Calculated properties

Within r2SCAN+rVV10, MeOH adsorbed on chlorinated monoclinic HfO2(-111), with 2.3 terminal Cl and 6.9 bridging Cl per nm² (molecular adsorption, coverage 0.76 nm⁻²) is found to have a length of the shortest adsorbate-to-surface O-Hf bond of 2.46 Å, a min. d(H···Cl), H-bond with the adsorbed molecule's O-H as the donor of 2.21 Å, a largest change in O–H bond distance upon adsorption of 0.019 Å, a largest change in C–O bond distance upon adsorption of 0.017 Å and a largest change in C–H bond distance upon adsorption of -0.008 Å.